compound; symmetry; system; theory; theoretical smallest direct gap [eV]
ordered In0.5Ga0.5YN2; R3m; uniaxial [11-20] strain of +3.6%, laterally clamped; DD-r²SCANH; 1.743